PET-OMAD-S (machine-learned potential) gives Cd2SnS3 (space group P-3m1) a mean atomic volume of 21.0 Å3/atom.